First-principles data

Mg5Po3Te2 (space group Cmc2_1) was studied in hybrid DFT (HSE06), where its calculated band gap equals 2.38 eV. Within r2SCAN+U, Ni9O10 (space group P-1) is found to have a calculated band gap of 0.62 eV.